ωB97M-V/SMD//B3LYP-D4 gives neutral Ge–O bond hydrolysis in Ge(OGeH3)2(OH)–OGeH3 (GeO2 cluster model) in water (3 additional explicit water molecules, pure water, associative mechanism) (remark: this method missed its lab check) a gas-phase electronic component of the free-energy barrier at 25 °C of -26.9 kJ/mol, an implicit-solvent correction to the activation free energy at 25 °C of 37.7 kJ/mol, a ΔZPE‡ at 25 °C of 2.1 kJ/mol, a thermal correction to ΔH‡ at 25 °C (ZPE not included) of -5.5 kJ/mol and an entropy term (-TΔS) of the free energy barrier at 25 °C of 60.3 kJ/mol.